Computed values

With harmonic transition-state theory on RPBE//rev-vdW-DF2, we obtain for the reaction Ru(C6H6)(chd)* → Ru(cyclo[CCHCHCHCHCH])(chd)* + H* on Ru(10-15) precovered with 11.8 H per nm² (1.69 nm² cell, chd: 1,3-cyclohexadiene) (remark: an adsorbate's ring lies on the surface, and has nearly left its metal; may be too fast, as any rise to the separated fragments isn't counted; the reactant is unbound in this method, so this means little) a 200 °C forward rate constant, log10(k/s⁻¹) of 2.5, a 300 °C forward rate constant, log10(k/s⁻¹) of 4.5 and a 400 °C forward rate constant, log10(k/s⁻¹) of 5.8.
With harmonic transition-state theory on optB88-vdW//rev-vdW-DF2, we obtain for the reaction CH3CH(CH3)OH* → CH3C(CH3)OH* + H* on Rh(111) precovered with 1.9 (EtCp) per nm² (1.57 nm² cell) (remark: the same calculation in rev-vdW-DF2 missed its lab check on clean surfaces' barriers; may be too fast, as any rise to the separated fragments isn't counted) a 200 °C forward rate constant, log10(k/s⁻¹) of 5.1, a 300 °C forward rate constant, log10(k/s⁻¹) of 6.5 and a 400 °C forward rate constant, log10(k/s⁻¹) of 7.5.
With harmonic transition-state theory on r2SCAN+rVV10//rev-vdW-DF2, we obtain for the elementary step (CH$_3$)$_3$CNH$_2$* → CH$_3$C(CH$_2$)(CH$_3$)NH$_2$* + H* on CO-covered Ir(111) with 7.8 preadsorbed CO per nm² (cell cross-section 1.03 nm^2) (remark: the same calculation in rev-vdW-DF2 missed its lab check on clean surfaces' barriers; the layer rearranges into a higher form than its reference, and a lower one may exist; may be too fast, as any rise to the separated fragments isn't counted) a 200 °C forward rate constant, log10(k/s⁻¹) of 1.7, a 300 °C forward rate constant, log10(k/s⁻¹) of 3.6, a 400 °C forward rate constant, log10(k/s⁻¹) of 4.9 and a log10 of the reactive sticking coefficient at 300 °C, neglecting site blocking by the layer of -5.1.
Calculations on CH$_3$F(ads) → CH$_3$(ads) + F(ads) on Al-terminated D023-ZrAl$_3$(110) with harmonic transition-state theory on rev-vdW-DF2 (remark: this method missed its lab check on barriers) yield a 200 °C forward rate constant, log10(k/s⁻¹) of 8.7, a 300 °C forward rate constant, log10(k/s⁻¹) of 9.4, a 400 °C forward rate constant, log10(k/s⁻¹) of 10.0, a log10 of the site-normalized backward rate constant in s⁻¹ at unit coverages, 300 °C of -12.0 and a log10 γ at 300 °C, γ = reaction probability per gas-surface collision of -2.9.
With harmonic transition-state theory on rev-vdW-DF2, we obtain for the reaction Ni(dmap)* → Ni* + dmap* on Al-terminated NiAl(100) (dmap: 1-dimethylamino-2-propoxide) (remark: this method missed its lab check on barriers) a 200 °C forward rate constant, log10(k/s⁻¹) of 6.5, a 300 °C forward rate constant, log10(k/s⁻¹) of 7.6, a 400 °C forward rate constant, log10(k/s⁻¹) of 8.5 and a log10 of the site-normalized backward rate constant in s⁻¹ at unit coverages, 300 °C of 9.1.
With harmonic transition-state theory on r2SCAN+rVV10//rev-vdW-DF2, we obtain for the reaction Mo(CH2CHCH2)Cp(CO)2* → Mo(cyclo[CCHCHCHCH])(CH2CHCH2)(CO)2* + H* on Mo(110) precovered with 9.1 NH per nm² (cell cross-section 1.75 nm^2) (remark: the same calculation in rev-vdW-DF2 missed its lab check on clean surfaces' barriers; the layer has a lower arrangement that the search missed; the barrier may be too high, as the path starts above the reactants' lowest state; the layer rearranges into a higher form than its reference, and a lower one may exist; may be too fast, as any rise to the separated fragments isn't counted) a 200 °C forward rate constant, log10(k/s⁻¹) of -12.9, a 300 °C forward rate constant, log10(k/s⁻¹) of -8.3, a 400 °C forward rate constant, log10(k/s⁻¹) of -5.1 and a log10 of the reactive sticking coefficient at 300 °C, neglecting site blocking by the layer of 0.0.